Simulation summary

Sn9Si7 (space group Cmm2), +1.6% biaxial strain in the (001) plane by LDA -> density of states N(E) averaged over approximately EF ± 0.4 eV 0.092 states/eV per atom
Hf4S5SeTe2 (space group P3m1), keeping the Mo4S5SeTe2 lattice by LDA (remark: doubtful) -> density of states N(E) averaged over approximately EF ± 0.4 eV 0.547 states/eV per atom